First-principles data

| formula | system | functional | remark | thermochemical threshold energy at 0 K [eV] |
|---|---|---|---|---|
| gas-phase dissociative electron attachment e⁻ + Hf(NMe2)(OH)2 → Hf(OH)2⁻ + NMe2 | - | ωB97M-V//ωB97X-D3(BJ) | not checked against measurements | 3.54 |
| the gas-phase ion-pair formation e⁻ + SnCl2(NCMe) → SnCl2⁻ + MeCN⁺ + e⁻ | NCMe: acetonitrile | PBE0-D3(BJ)//ωB97X-D3(BJ) | not checked against measurements | 10.79 |
| loss of neutral SiCl3 on electron ionization of gaseous SiCl3(O2CH) to leave a rearranged O2CH⁺ cation and 2 free electrons | - | B2GP-PLYP-D3(BJ)//ωB97X-D3(BJ) | not checked against measurements | 12.50 |
| the gas-phase dissociative electron attachment e⁻ + SO2Br → SOBr + O⁻ | - | r²SCAN-D4//ωB97X-D3(BJ) | not checked against measurements | 2.43 |
| gas-phase dissociative electron attachment e⁻ + GeMe3(CH2tBu) → GeMe2(CH2tBu) + CH3⁻ | - | B2GP-PLYP-D3(BJ)//ωB97X-D3(BJ) | not checked against measurements | 3.38 |
| gas-phase ion-pair formation e⁻ + InEt2(hmds) → InEt(hmds)⁺ + C2H5⁻ + e⁻ | hmds: bis(trimethylsilyl)amido | B2GP-PLYP-D3(BJ)//ωB97X-D3(BJ) | not checked against measurements | 8.34 |
| dissociative electron ionisation of an isolated CoH molecule (products: Co, H⁺, 2 e⁻) | - | CCSD(T)//ωB97X-D3(BJ) | not checked against measurements; spin-contaminated | 16.30 |
| the gas-phase ion-pair formation e⁻ + ZrClBr3 → ZrClBr2⁺ + Br⁻ + e⁻ | - | PBE0-D3(BJ)//ωB97X-D3(BJ) | not checked against measurements | 8.62 |
| gas-phase ion-pair formation e⁻ + TiCpCl2 → TiCpCl⁺ + Cl⁻ + e⁻ | - | PBE0-D3(BJ)//ωB97X-D3(BJ) | not checked against measurements | 7.63 |
| gas-phase dissociative electron attachment e⁻ + SiMe2(OH)2 → SiMe2(OH)⁻ + OH | - | PBE0-D3(BJ)//ωB97X-D3(BJ) | not checked against measurements | 4.71 |
| the gas-phase dissociative ionization e⁻ + CF3CH2CF3 → CF3CH2CF2⁺ + F + 2 e⁻ | parent molecule: 1,1,1,3,3,3-hexafluoropropane | PBE0-D3(BJ)//ωB97X-D3(BJ) | - | 13.48 |
| gas-phase DEA pathway of GeH2(OH)2 with GeH2(OH)⁻ as the ionic fragment and OH as the neutral fragment | - | r²SCAN-D4//ωB97X-D3(BJ) | not checked against measurements | 2.66 |
| Br atom elimination from GeBrI3 upon gas-phase electron capture to leave the GeI3⁻ anion | - | r²SCAN-D4//ωB97X-D3(BJ) | not checked against measurements | -0.79 |
| gas-phase electron–Si(SiH3)F collision process yielding the Si(SiH3)⁺ fragment ion, a neutral F atom and 2 free electrons | - | PBE0-D3(BJ)//ωB97X-D3(BJ) | not checked against measurements | 13.54 |
| gas-phase dissociative electron attachment e⁻ + SiCl2(NMe3) → SiCl(NMe3) + Cl⁻ | - | PBE0-D3(BJ)//ωB97X-D3(BJ) | not checked against measurements | 0.85 |
| gas-phase dissociative ionization e⁻ + Ru(chd) → Ru⁺ + chd + 2 e⁻ | chd: 1,3-cyclohexadiene | r²SCAN-D4//ωB97X-D3(BJ) | not checked against measurements; an atom's spin-orbit lowering may be too small | 9.96 |
| the gas-phase dissociative ionization e⁻ + CF3CF=CHF → CF3CCHF⁺ (rearranged) + F + 2 e⁻ | parent molecule: (Z)-1,2,3,3,3-pentafluoropropene | B2GP-PLYP-D3(BJ)//ωB97X-D3(BJ) | this method's mean absolute error is over its lab check's limit | 12.86 |
| appearance of O⁺ from gaseous CoOCl2 under electron impact (co-products: CoCl2 + 2 e⁻) | - | r²SCAN-D4//ωB97X-D3(BJ) | not checked against measurements | 16.57 |
| the gas-phase dissociative ionization e⁻ + SiH3(NsBu2) → SiH3⁺ + NsBu2 + 2 e⁻ | - | PBE0-D3(BJ)//ωB97X-D3(BJ) | not checked against measurements | 11.73 |
| CuF + Cl⁻ channel of DEA to gaseous CuFCl | - | PBE0-D3(BJ)//ωB97X-D3(BJ) | not checked against measurements | -0.49 |
| the gas-phase dissociative electron attachment e⁻ + SiH3(NiPr2) → SiH3 + NiPr2⁻ | - | B2GP-PLYP-D3(BJ)//ωB97X-D3(BJ) | not checked against measurements | 2.99 |
| Cl⁻ formation from gaseous SnCl2(CO) by electron-induced ion-pair dissociation, leaving SnCl(CO)⁺ | - | ωB97M-V//ωB97X-D3(BJ) | not checked against measurements | 7.20 |
| Cl atom elimination from GeClBr upon gas-phase electron capture to leave the GeBr⁻ anion | - | ωB97M-V//ωB97X-D3(BJ) | not checked against measurements | 2.70 |
| gas-phase ion-pair formation e⁻ + ZnMe(iPr) → Zn(iPr)⁺ + CH3⁻ + e⁻ | - | r²SCAN-D4//ωB97X-D3(BJ) | not checked against measurements | 9.73 |
| F⁻ formation from gaseous CF3COF by electron-induced ion-pair dissociation, leaving CF2CFO⁺ | parent molecule: trifluoroacetyl fluoride | CCSD(T)//ωB97X-D3(BJ) | not checked against measurements | 11.18 |
| gas-phase dissociative electron attachment e⁻ + Ta(NtBu)(OH)2 → Ta(NtBu)(OH)⁻ + OH | - | PBE0-D3(BJ)//ωB97X-D3(BJ) | not checked against measurements | 4.62 |
| gas-phase dissociative attachment (e + TiCl3(OSiH3) → SiH3O⁻ + TiCl3) | - | B2GP-PLYP-D3(BJ)//ωB97X-D3(BJ) | not checked against measurements | 1.77 |
| the gas-phase ion-pair formation e⁻ + SnCl3(NSi2H6) → SnCl2(NSi2H6)⁺ + Cl⁻ + e⁻ | - | B2GP-PLYP-D3(BJ)//ωB97X-D3(BJ) | not checked against measurements | 7.94 |
| gas-phase dissociative attachment (e + SiH2(NCO) → NCO⁻ + SiH2) | - | B2GP-PLYP-D3(BJ)//ωB97X-D3(BJ) | not checked against measurements | 0.59 |
| gas-phase ion-pair formation e⁻ + 4-CF3C6H4NH2 → C7H5F3N⁺ (SMILES [NH]c1ccc(C(F)(F)F)cc1) + H⁻ + e⁻ | parent molecule: 4-(trifluoromethyl)aniline | PBE0-D3(BJ)//ωB97X-D3(BJ) | not checked against measurements | 11.82 |
| gas-phase ion-pair formation e⁻ + TiF4(SMe2) → TiF3(SMe2)⁺ + F⁻ + e⁻ | - | r²SCAN-D4//ωB97X-D3(BJ) | not checked against measurements | 9.09 |
| gas-phase dissociative ionization e⁻ + SnCp2 → SnCp⁺ + Cp + 2 e⁻ | - | B2GP-PLYP-D3(BJ)//ωB97X-D3(BJ) | not checked against measurements | 7.98 |